Calculated properties

Calculations on the N_O defect in hafnia (HfO₂) (Pca2₁, #29) (3-fold Hf-coordinated O site, mean distance 2.10 Å, total magnetic moment 0 μB for q = +3 and 1 μB for q = +2) with DD-r2SCAN (remark: it has rearranged away from the named sites; a lower electronic state was found; the carrier changes its orbital on the way; one vibration describes it poorly; such barriers missed their lab check, and real ones can be far lower) yield an electron capture barrier from Marcus theory (initial charge state +3) of 0.26 eV, a hole capture barrier E_b (classical, CCD, initial charge state q = +2) of 0.14 eV and a hole capture barrier from Marcus theory (initial charge state +2) of 0.16 eV.

Calculations on Sb on Si's site next to interstitial C in diamond cubic Si (Fd-3m) (net spin 0 μB at charge +1 and 1 μB at charge 0) with HISS (remark: other motions may carry the capture; such barriers missed their lab check, and real ones can be far lower) yield an electron capture barrier from Marcus theory (initial charge state +1) of 0.23 eV.

With HSE06 hybrid DFT, we obtain for Na on Al's site in α-Al2O3 (R-3c) (net spin 1 μB at charge -1 and 0 μB at charge -2) (remark: the carrier changes its orbital on the way; such barriers missed their lab check, and real ones can be far lower) a hole capture barrier from Marcus theory (initial charge state -2) of 0.01 eV.

With HISS, we obtain for the Auᵢ defect in zincblende gallium(III) arsenide (spin-polarized, total moment 1 μB at charge state 0 and 0 μB at charge state -1, not the lowest-energy structure but a metastable one at charge state -1) (remark: one charge is never the lowest (negative U); other motions may carry the capture; such barriers missed their lab check, and real ones can be far lower) a hole capture barrier from Marcus theory (initial charge state -1) of 0.53 eV.

Calculations on the Be_Si defect in 3C-silicon carbide (total spin moment of 1 μB in the -1 charge state and 0 μB in the -2 charge state) with r2SCAN meta-GGA (remark: from an extrapolated curve; such barriers missed their lab check, and real ones can be far lower) yield an electron capture barrier from Marcus theory (initial charge state -1) of 0.03 eV, a hole capture barrier E_b (classical, CCD, initial charge state q = -2) of 0.15 eV and a hole capture barrier from Marcus theory (initial charge state -2) of 0.06 eV.

Calculations on the In_Ge-In_Ge complex in diamond-cubic germanium (total spin moment of 0 μB in the 0 charge state and 1 μB in the -1 charge state) with DD-r2SCAN (remark: the pair isn't bound at some charges; such barriers missed their lab check, and real ones can be far lower) yield an electron capture barrier from Marcus theory (initial charge state 0) of 0.32 eV and a hole capture barrier from Marcus theory (initial charge state -1) of 0.03 eV.

Calculations on Si on Al's site next to a vacancy of N in wurtzite AlN (P63mc) (net spin 0 μB at charge +2 and 1 μB at charge +1) with DD-r2SCAN (remark: the pair isn't bound at some charges; such barriers missed their lab check, and real ones can be far lower) yield an electron capture barrier from Marcus theory (initial charge state +2) of 1.11 eV and a hole capture barrier from Marcus theory (initial charge state +1) of 1.87 eV.

Calculations on the Zr_Si-V_O complex in alpha-quartz silicon dioxide (P3₂21, #154) (spin-polarized, total moment 0 μB at charge state +2 and 1 μB at charge state +1, not the lowest-energy structure but a metastable one at charge state +1) with DD-r2SCAN (remark: it has rearranged away from the named sites; one charge is never the lowest (negative U); an unsure charge correction; other motions may carry the capture; one vibration describes it poorly; such barriers missed their lab check, and real ones can be far lower) yield an electron capture barrier from Marcus theory (initial charge state +2) of 1.08 eV.